BAlIn<sub>2</sub>N<sub>3</sub>P (No. 38) / GGA-PBEsol / compression modulus 146 GPa
RbInO<sub>2</sub> (No. 166) / GGA-PBEsol / compression modulus 95 GPa
Li7P (Fm-3m) / GGA-PBEsol / compression modulus 22 GPa
LuMgPO (No. 166) / GGA-PBEsol / compression modulus 95 GPa
SrCu<sub>2</sub> (No. 227) / PET-MAD-S 1.6 (machine-learned potential) / compression modulus 55 GPa
Ga<sub>2</sub>TeSe (No. 166) / HSE / compression modulus 58 GPa
Ba<sub>2</sub>NiCu (No. 38) / GGA-PBEsol / compression modulus 18 GPa
AgCu<sub>2</sub>VSe<sub>4</sub> (No. 111) / GGA-PBEsol / compression modulus 35 GPa
MnZnSi (No. 129) / SevenNet-0 (machine-learned potential) (remark: not the ground state) / compression modulus 96 GPa
LaCuZnGa<sub>2</sub> (No. 119) / MACE-MPA-0 (machine-learned potential) / compression modulus 70 GPa
V2Zn5In (C222) / PET-OMat-S (machine-learned potential) / compression modulus 73 GPa
AgCu4Sn (F-43m) / GGA-PBEsol / compression modulus 131 GPa
ZrTiPd (No. 107) / EAM (force field) (remark: doubtful: it relaxed to a cell whose proportions differ from the given one's by over 8%) / compression modulus 142 GPa
YPdAl<sub>2</sub> (No. 63) / SevenNet-l3i5 (machine-learned potential) / compression modulus 96 GPa
Sc<sub>2</sub>RuIr (No. 123) / SevenNet-0 (machine-learned potential) / compression modulus 154 GPa
Cu2CdSnS2Te2 (Fmm2) / PET-OMat-S (machine-learned potential) / compression modulus 51 GPa
GaAlPSb (P3m1) / PET-OMat-S (machine-learned potential) / compression modulus 58 GPa
Y<sub>6</sub>SnSiC<sub>2</sub> (No. 225) / MACE-MPA-0 (machine-learned potential) / compression modulus 85 GPa
TaMoRhPt (No. 47) / PET-OMAD-S (machine-learned potential) / compression modulus 289 GPa
KRbLaYS<sub>4</sub> (No. 10) / MACE-MPA-0 (machine-learned potential) / compression modulus 37 GPa
YHf<sub>2</sub>Rh<sub>3</sub> (No. 123) / GGA-PBEsol / compression modulus 150 GPa
CdBeZn<sub>2</sub>O<sub>4</sub> (No. 121) / PBE0 / compression modulus 149 GPa
BaLa<sub>3</sub>Zn<sub>2</sub> (No. 99) / HSE / compression modulus 28 GPa
MgZnHgO<sub>3</sub> (No. 10) / CAM-B3LYP+SOC / compression modulus 136 GPa